Calculated properties

r2SCAN+U gives F6FeMn [C2/c, monoclinic] an energy gain of noncollinear order over the lowest collinear state of 0.0 meV per magnetic atom, a frozen-geometry noncollinear (NCL) energy gain of 0.0 meV per magnetic atom, a noncoplanar energy gain ΔE vs. the lowest collinear or coplanar spin arrangement of 0.0 meV per magnetic atom, an energy lowering from the trial's own spin structure to the most stable one found, whether collinear or non-collinear of 0.0 meV per magnetic atom, a net magnetisation per magnetic atom with non-collinear spins allowed of 0.00 Bohr magnetons and a magnetisation μ₀M with spins free to rotate of 0.00 T.